Calculated properties

HSE06 on r2SCAN geometries predicts that Pb-doped In2O3 (Ia-3, 9.5×10²⁰ cm⁻³, 3.12% of In sites substituted) (dopants: neutral and periodic, site neighbors: 6 O, lattice: undoped r2SCAN, site symmetry: 2, SOC: off) (remark: not checked against measurements) has a calculated intrinsic band gap of the host material of 2.587 eV.

ωB97M-V//r2SCAN+rVV10 gives the reaction Ga* + F* + Si(CH3)3(OCH3)(g) → Ga(OCH3)* + SiF(CH3)3(g) at the added Ga atom (originally bonded to 6 F) on (01-12) GaF3 with one additional GaF3 unit (2.01 nm² surface cell) (remark: not checked against measurements; a state may be metastable) an energy change on ligand uptake of -0.97 eV.

RPBE gives one Ag atom adsorbed on the (111) face of TiN terminated by NH in place of every atom of the next N plane (remark: the same calculation in r2SCAN+rVV10 missed its lab check on barriers; an idealized termination) a lowest hopping diffusion barrier of 0.014 eV.

rev-vdW-DF2 predicts that the reaction Si3H8* + Cl* → SiH3SiH2SiH2* + HCl* on Ni/Si-terminated NiSi(111) precovered with 6.9 Cl per nm² (surface cell area 1.16 nm²) (remark: this method missed its lab check on clean surfaces' barriers; the surface itself rearranges; it binds differently on the clean surface) has an E_TS(covered) − E_TS(clean), both relative to the gas phase of 0.81 eV.

BEEF-vdW on rescaled rev-vdW-DF2 geometries predicts that Rh substituting for one Nb atom at a depth of 3.3 Å in Si-terminated NbSi2(10-12) (remark: the same calculation in rev-vdW-DF2 missed its lab check on pure metals) has a substitution energy E_sub (Rh on the Nb site, elemental solid reference states) of 0.53 eV and an energy of segregation from the corresponding site 4.1 Å deep to this site (negative if favorable) of -0.33 eV.

r2SCAN on HSE06 geometries predicts that a substitutional molybdenum dopant (Mo_C) in diamond (carbon) (charge -1, spin 1/2, about D2d symmetry, nucleus: C with 4 C at 1.53 to 1.55 Å, 4.38 Å from the atom with the most spin, mean of 4 alike) has a net spin within the atom's Voronoi cell of 0.001 electrons.

ωB97X-D3(BJ) predicts that Pt(CH3)2(CO)2 + GeH4 → PtH(CH3)(CO)2 + GeH3CH3 (gas-phase ligand exchange) has a r_Pt–H (new bond in product 1) of 1.60 angstrom, a Mayer bond order between the newly bonded Pt and H atoms in the first product of 0.85, a partial atomic charge (Hirshfeld) on Pt in product 1 of 0.19 e, a length of the newly formed Ge–C bond in the second product of 1.95 angstrom, a MBO of the newly formed Ge–C bond in product 2 of 1.06 and a q(Ge) (Hirshfeld, second product) of 0.28 e.

HSE predicts that a Si atom (bonded to 3 O at 1.62 to 1.63 Å and 1 Si at 2.35 Å; 1.3 Å from the defect's centre; 5.1 Å into the amorphous SiO2 from the interface) at an O vacancy (charge 0; 4.4 Å into the amorphous SiO2 from the interface) in a stack of SiO2 on a 4H-SiC(11-20) substrate (remark: one small model of the interface) has a ground-state Si partial charge from intrinsic atomic orbitals of 1.38 e.

r2SCAN+rVV10 predicts that an isolated slab with 6 metal-atom layers built from bulk ferroelectric Pca21 Hf0.5Zr0.5O2 in the (111) orientation (polar axis c, Hf and Zr in alternate planes, with 1 × (OH⁻ added on the positive face and H⁺ added on the negative face), doped with 2 La for Hf and 1 O vacancy per 45 Å² cell, dopants in the middle layers) (remark: not checked against measurements; the doped film is only metastable) has a mean change on doping in the bond vectors of cation layer 1, counted from the polarization's positive face of 0.03 angstrom, a mean change on doping in the bond vectors of cation layer 2, counted from the polarization's positive face of 0.14 angstrom, a mean change on doping in the bond vectors of cation layer 3, counted from the polarization's positive face of 0.63 angstrom, a mean change on doping in the bond vectors of cation layer 4, counted from the polarization's positive face of 0.74 angstrom, a mean change on doping in the bond vectors of cation layer 5, counted from the polarization's positive face of 0.28 angstrom and a mean change on doping in the bond vectors of cation layer 6, counted from the polarization's positive face of 0.10 angstrom.

r²SCAN predicts that an O atom (bonded to 3 Ga; 3.21 Å from the defect) at an O vacancy (charge 0; the missing O was bonded to 1 In, 2 Ga and 1 Zn; nearest metals Ga at 1.5 Å, Zn at 1.7 Å, Ga at 2.3 Å, In at 2.3 Å and Ga at 3.5 Å) in a-In–Ga–Zn–O with cation ratio In:Ga:Zn = 1:4:1 (remark: not checked against measurements; a learned potential made the glass; with the core hole its sign may differ) has an initial-state O 1s binding energy relative to the average for oxygen in the defect-free film of -0.36 eV and a defect-induced initial-state shift in the O 1s binding energy of the same atom of -0.34 eV.

optB86b-vdW predicts that a bilayer of HfSSe (Se-Hf-S from the bottom) on HfSe2 in AbC CbA stacking (sites lettered from the bottom, anions in capitals, strained to a common lattice) (remark: not checked against measurements) has a ΔV (top vacuum − bottom vacuum) of 42.6 mV.

r2SCAN + transition-state theory gives H at an interstitial site in a-Ga2O3 (N = 180 atoms, sample 3) (remark: a learned potential made the glass; the activation energy is too high, to judge by measurements) an effective activation energy of defect diffusion, charge state +1, 100 to 400 °C of 0.90 eV and a log10 of the diffusion prefactor in cm²/s (charge +1, 100 to 400 °C) of -2.1.

r²SCAN gives Si• with Ge, O and Si back bonds near the interface of HfO2/SiO2 on Si0.5Ge0.5(001) coherently strained to Si (0.7 Å into the Si0.5Ge0.5 from interface 1, the upper (001) face of Si0.5Ge0.5 against SiO2, total charge +1, reaction: Si-H → bare Si + H in a nearby bond) (remark: one path at one site in one model; only H's modes are counted; the same calculation in HSE06 missed its lab check) a ΔE_ZPE‡ (forward, H) of -0.077 eV, a forward-barrier shift from zero-point motion with deuterium of -0.055 eV, a ΔZPE of the reverse barrier with hydrogen of -0.057 eV, a zero-point correction to the reverse barrier with deuterium of -0.041 eV, a zero-point energy contribution to ΔE of reaction, with hydrogen of -0.020 eV and a zero-point vibrational energy (ZPVE) correction to the energy of reaction, deuterium case of -0.014 eV.

r²SCAN gives migration of ruthenium in the plane of the coincidence interface between Cu(111) and the Ti-terminated (111) face of TiN (domain-matched at 4:3 surface unit cells, 30° twist, TiN carrying strains of -2.4% and -2.4%) (remark: this method missed its lab check; an idealized interface) a substitutional ruthenium energy relative to the most stable ruthenium state there of 0.00 eV and a relative stability of the Ru_Cu–V_Cu pair (energy above the most stable Ru state there) of 0.95 eV.

GGA-PBEsol gives layered hexagonal GaN alloyed with Mg and Zr (16.7% and 16.7% of the cation sublattice, respectively), flat layers imposed (pinned to the wurtzite polymorph's (0001) surface mesh, biaxial in-plane strain of +2%, cation disorder from a single Ga32Mg8Zr8N48 SQS) (remark: not checked against measurements) a lattice parameter a of 3.355 angstrom and a unit-cell dimension along the c axis of 4.748 angstrom.

PBE0-D3(BJ)/SMD//B3LYP-D4 predicts that the aqueous oxidation of the Si-Si bond of SiH-Si at a corner of a ten-atom cage cut from silicon and capped with H, as on a (111) face (a cluster model of silicon) by H2O2 with HF (3 further explicit waters, etchant at 1 mol/L, its parts already together, one-step oxidation) (remark: this method missed its lab check) has a G(reactant complex) − G(separated reactants) at 25 °C of 28.0 kJ/mol, a Gibbs energy of the transition state relative to the separated reactants (2 Si-O bonds form, Si-Si breaks, O-O breaks and 4 H transfers, 25 °C) of 117.0 kJ/mol and a ΔG(separated reactants → product complex) at 25 °C of -425.3 kJ/mol.

optB88-vdW//rev-vdW-DF2 predicts that the reaction Ni(EtCp)2* + H* → Ni(EtCp)* + EtCpH* on Al-terminated NiAl(100) (EtCpH: 1-ethylcyclopentadiene) (remark: the same calculation in rev-vdW-DF2 missed its lab check; the path may rise further; only an estimate, as no saddle converged) has a barrier height from the separately adsorbed reactants of 1.23 eV.

PBEsol at r2SCAN's lattice gives a silicon dopant on a gallium site paired with a scandium dopant on a gallium site (Si_Ga–Sc_Ga) in gallium(III) nitride (charge +1, C1 symmetry, local vibrational mode: the 2nd highest of 7, mainly a stretch of N-Si) a wave number within the harmonic approximation of 769 cm-1.

DD-PBE0 gives an O vacancy in amorphous SnO2 (remark: a learned potential made the glass; not checked against measurements; only 6 of 24 sites gave a value; in r2SCAN it would probably ionise first at most sites; a larger cell would probably lower r2SCAN's barrier at most sites) a standard deviation over sites of the lowest single-hop vacancy migration barrier, charge 0 of 0.53 eV.

rev-vdW-DF2//r2SCAN+rVV10 predicts that the ligand transfer F* + TiCl4 → Cl* + TiFCl3, which hands Cl to a top Sc atom (originally bonded to 5 F) on 5-fold site on the ScF3(100) surface (1.62 nm² surface cell) (remark: not checked against measurements) has an energy of the most stable bound state found, relative to the separated reactants of -1.41 eV and an E(separated products) − E(most strongly bound state found) of 1.34 eV.

r2SCAN+rVV10//rev-vdW-DF2 gives Pt(C2H4)F5* dissociation into PtF5* and C2H4* on Pt(111) (remark: this method puts whole depositions too far uphill) a reaction energy for separately adsorbed reactants and products of -0.62 eV.

r2SCAN ΔSCF on r2SCAN+rVV10 geometries predicts that a Ta atom (bonded to 5 Cl, and to O of the surface) of intact adsorbed TaCl5 on clean MgO(100) slab (coverage = 0.71/nm2) (remark: its lab check passed, but had no case like this; its calibration, in a metal, may not carry over; a bond of the surface opens; less sure, as electrons probably drifted into a level that the hole pulls down; less sure for a transition metal in a compound) has a BE(Ta 4f7/2) relative to E_vac of the surface prior to adsorption (single-line experimental calibration) of 31.28 eV.

r2SCAN-D4/SMD//B3LYP-D4 with 12 explicit outer waters gives the reaction [Ba(H2O)9]²⁺ + C6H5O7³⁻ ⇌ [Ba(C6H5O7)(H2O)5]⁻ + 4 H2O in aqueous solution (ligand, in any protonation state: citrate) (remark: the same calculation in ωB97M-V/SMD missed its lab check; the method's mean absolute error on like measurements is 2.9 log units) a binding constant expressed as log10 K at 25 °C of 7.1.

r2SCAN+rVV10 gives one H2O molecule in amorphous Hf2Si2O5N2 (at one cell's bottleneck, centred 1.69 Å from the nearest atom of the undisturbed glass, closest contact H to O 1.40 Å, at the transition state) (remark: a learned potential made the glass; bonds of the glass change; for the intact gas, which may also react with the glass; the gas reacts beyond the saddle; a lower path may be missing) a 7th highest harmonic frequency from the guest-only partial Hessian of 620 cm-1 and a 8th highest harmonic frequency from the guest-only partial Hessian of 540 cm-1.